## wurtzite OZn (space group P6_3mc, hexagonal), Au atom occupying a Zn lattice site, charge +2, spin 1/2, about Cs symmetry, nucleus: Zn with 4 O at 1.94 to 2.01 Å, 2.01 Å from the atom with the most spin, mean of 2 alike
DD-PBE0 on HSE06 geometries results
⁶⁷Zn quadrupolar coupling constant CQ: 16.3 MHz
atomic spin population (Voronoi partitioning): 0.009 electrons

## InGaZnO4 (space group P2/m), vacancy of Zn next to interstitial H, Ga and Zn ordered in rows, charge 0, spin 1/2, about C1 symmetry, nucleus: Zn with 4 O at 1.97 to 2.00 Å, 2.0 Å from the atom with the most spin
r²SCAN on HSE06 geometries results
remark: this charge is never the stable one
⁶⁷Zn quadrupolar coupling constant CQ: 9.71 MHz
atomic spin population (Voronoi partitioning): 0.006 electrons